At the optB88-vdW on rev-vdW-DF2 geometries level, an ordered monolayer of the phosphonic acid C6H2F5O3P (R-PO(OH)2 → RPO3H* + ½ H2, R = pentafluorophenyl) on bare Cu(100) (3.16 molecules per nm², 2 per cell) (remark: this kind of calculation missed its lab check; such changes were mostly too negative; noisy by about 0.05 eV) shows a change in work function after coating (Δφ) of -0.03 eV.
At the optB88-vdW on rev-vdW-DF2 geometries level, an ordered monolayer of the thiol C18H38S (R-SH → RS* + ½ H2, R = octadecyl) on bare Ta(110) (3.72 molecules per nm², 2 per cell) (remark: this kind of calculation missed its lab check; such changes were mostly too negative; noisy by about 0.05 eV) shows a change in work function after coating (Δφ) of -2.11 eV.